Computed values

## Al₄NiCo₂ (R3̄m)
hybrid DFT (HSE06) results
density of states within about 0.2 eV of the Fermi level: 0.266 states/eV per atom
shear modulus (Hill average): 103.9 GPa
Young's modulus (Hill average): 256.9 GPa
elastic constant C11: 315.3 GPa
elastic constant C12: 96.36 GPa
elastic constant C13: 90.12 GPa

## Al₂CoCu (P4/mmm)
DFT (PBEsol) results
elastic Debye temperature: 500.8 K